Computed values

With HSE, we obtain for a (100) slab of RhScSi3 in Cmmm (7.8-Å-thick slab) a work function Φ of 4.68 eV. Calculations on Zn2Ni3Mn in P-3m1 with HSE yield a theoretical VBM–CBM gap of 0.00 eV. With r²SCAN, we obtain for a B-on-Ge substitution (B_{Ge}) in GeAs2Te4 in R-3m (substituted fraction x = 1/4) (remark: doubtful: it includes the strain energy of another functional's geometry) a substitution energy of 2.11 eV. Calculations on Cd5S4Se in I-4 with PET-MAD-S 1.6 (machine-learned potential) yield a G_VRH of 14.62 GPa, an isotropic Young's modulus in the Voigt–Reuss–Hill (VRH) scheme of 40.48 GPa, a second-order elastic constant C11 of 73.89 GPa, a second-order elastic constant C12 of 47.81 GPa, a second-order elastic constant C13 of 53.22 GPa and a second-order elastic constant C33 of 68.08 GPa. Calculations on ZnCu14Ge in Amm2 with GGA-PBEsol yield a mean density of states in a window of roughly ±0.4 eV centred on EF of 0.310 states/eV per atom. Calculations on pyrite-type RuO2 with PBEsol+DMFT yield a highest long-lived on-site d-electron moment in the paramagnetic (PM) phase of 0.527 μB and a largest instantaneous d-shell magnetic moment of 1.675 μB. Calculations on a (110) film of MgPd2Cu (about 11 Å thick) with OFR2 yield a theoretical VBM–CBM gap of 0.00 eV. Calculations on neutral Ca on the Bi site (Ca_{Bi}) in BiIn2Ca in P4/mmm (cell size N_atoms = 32) with HSE yield a mean density of states in a window of roughly ±0.4 eV centred on EF of 0.389 states/eV per atom.